Simulation summary

| Formula | Space group | Theory | Calculated band gap Eg [eV] | experiment |
|---|---|---|---|---|
| AlAsGa2InP3 | #8 | r2SCAN+D4 | 1.56 | - |
| Ru2SbTa | #123 | hybrid DFT (HSE06) | 0.00 | - |
| Hf6C | P-31m | hybrid DFT (HSE06) | 0.00 | - |
| rutile IrO2 | - | hybrid DFT (HSE06) | 0.00 | band gap 0 eV (rutile, metallic, no gap) |